With PBEsol, we obtain for the band of the skeletal bend at C bonded to four Si (mixed with the motion of the slab's own bonds; symmetric Si-C stretch of C bonded to four Si; one mode per cell) at the reacting site after the step SiH2Cl2(g) → SiHCl2* + H* (at the two atoms of one dimer (bare Si and bare C)) on pristine Si(001)(2×1) (simulation cell of 2.4 nm²) (remark: not checked against measurements; the product may have lower forms; rough, from few k-points) an infrared intensity (per cell, summed over both in-plane directions) of 460 km/mol.